{"compound": "O interstitial defect in amorphous InGaZnO4", "system": "peroxide site, distances for charge 0: r(In–O_a) = 2.16, 2.40 Å, r(Ga–O_b) = 1.86 Å, r(In–O_b) = 2.24 Å", "method": "HISS", "remark": "a learned potential made the glass; not checked against measurements, and a related check on crystals missed; a single hole may be bound too weakly; one site in one model", "correlation energy U including structural relaxation [eV]": -1.06}
{"compound": "vacant O site in amorphous Ga–Zn oxide (Ga:Zn = 1:5)", "system": "150-atom supercell, sample 3", "method": "DD-PBE0", "remark": "a learned potential made the glass; not checked against measurements", "defect level +2/0 below EC (positive = below the CBM), with each charge state at its minimum-energy site [eV]": 0.74}